| Compound | Symmetry | Theory | Remark | ΔH$_{mix}$ relative to BaRuO$_{3}$ (Pm-3m) and CaRuO$_{3}$ (Pm-3m) [meV/atom] |
|---|---|---|---|---|
| cubic BaCaRu$_{2}$O$_{6}$ | Fm-3m, #225 | MACE-MPA-0 (machine-learned potential) | doubtful: the cell and its end members may not have kept one structure | 10.24 |